DFT results

We ran G0W0 with spin-orbit coupling on TaNbO4 in P21 and found that its computed VBM–CBM gap is 0.9 eV.
We ran r²SCAN+rVV10 on ordered Mg₀.₂₅Hg₀.₇₅Te in P4̄3m and found that its computed VBM–CBM gap is 0.4 eV.
When ordered Mg₀.₅Hg₀.₅Te in R3m is calculated with DD-RSH-CAM with spin-orbit coupling, the computed VBM–CBM gap is 1.1 eV.
When Tc₃Co₄Si in I4/mmm is calculated with r2SCAN, the computed VBM–CBM gap is 0.0 eV.
We ran DD-r²SCANH with spin-orbit coupling on ordered PbZr₀.₅Ti₀.₅O₃ in I4mm and found that its computed VBM–CBM gap is 3.5 eV.
We ran r²SCAN+rVV10 on Sr₄BiNTe in I4mm and found that its computed VBM–CBM gap is 0.9 eV.
We ran HSE06 on ordered Rb₁.₅Na₀.₅CrO₄ in P3̄m1 and found that its computed VBM–CBM gap is 4.5 eV.
When Ag₃AsSe₄ in Pmn2₁ is calculated with r2SCAN, the computed VBM–CBM gap is 0.3 eV.